First-principles data

compound & symmetry & method & remark & average electron effective mass [m₀] \\
\hline
trigonal strontium indium phosphide (SrInP) & P3m1 & LDA & - & 0.24 \\
tetragonal strontium palladium telluride (SrPdTe) & I4_1md & r²SCAN & doubtful: the gap is so narrow that the bands may be inverted & 0.81 \\
hexagonal H1 Sc1 Se1 & P-6m2 & LDA & - & 0.15 \\
orthorhombic francium cesium copper bromide (Fr3CsCuBr3) & Amm2 & r²SCAN & - & 0.59 \\
tetragonal lithium lanthanum aluminum oxide (Li2LaAlO4) & I-42m & PBEsol & - & 0.79 \\
LaHTeSe & Pm & rVV10 & - & 1.21 \\
Zn6TiO8 & Fm-3m & r²SCAN+D3(BJ) & - & 0.27 \\
Sr4N2HCl & R-3m & HSE06 & - & 0.78 \\
trigonal B1 Ga2 P3 & P3m1 & LDA & - & 0.37 \\
monoclinic magnesium zinc nitride (Mg2ZnN2) & C2/m & optB86b-vdW & - & 0.19 \\
rhombohedral Cl1 Cs1 H1 Rb1 & R3m & PBEsol & - & 0.50 \\
tetragonal zinc tin telluride (Zn2SnTe4) & I-4 & r²SCAN & - & 0.37 \\